DFT results

bilayer of α-In2Se3 (fourfold side down) on α-In2Se3 (fourfold side up) in AcBbA AbBcA stacking, sites labeled bottom to top, uppercase for anions and lowercase for cations
functional: LDA
remark: not checked against measurements; a layer's own planes slip at some shifts, so it may keep its form only by symmetry
E_rel w.r.t. AcBbA BcCaB stacking: 84.83 meV per unit cell
van der Waals gap (distance between facing atomic planes): 3.752 Å